crystal & system & method & remark & result \\
\hline
reaction Si(CH3)3(N(C(CH3)(NCH3))(CH3))* → Me-amd* + Si(CH3)3* on Cu(111) & Me-amd: N,N'-dimethylacetamidinate & RPBE//rev-vdW-DF2 & not checked against measurements & reaction energy E_rxn, non-interacting separate adsorbates 0.15 eV \\
bare (100) face of Si₀.₅Ge₀.₅ reconstructed into a p(2×2) pattern of tilted dimers & one impact of a neutral 25 eV Ar atom, incident along the normal, aimed at a point 0.1 Å from the highest Si atom, on a line that passes 0.10 Å from Si 0.9 Å below the top and 1.97 Å from Ge 3.1 Å below the top, slab at 0 K, at the moment of the greatest force on the projectile & DFT-r2SCAN & not checked against measurements; one trajectory, not a mean & potential energy relative to the slab at rest and the projectile at infinity 12.47 eV \\
gas-phase ion-pair formation e⁻ + SiPhCl3 → SiCl3⁻ + Ph⁺ + e⁻ & - & r2SCAN-D4//ωB97X-D3(BJ) & not checked against measurements & Eth (thermochemical, 0 K) 9.56 eV \\
gas-phase ion-pair formation e⁻ + Ag(PMe3) → Ag⁻ + PMe3⁺ + e⁻ & - & ωB97M-V//ωB97X-D3(BJ) & not checked against measurements & Eth (thermochemical, 0 K) 7.17 eV \\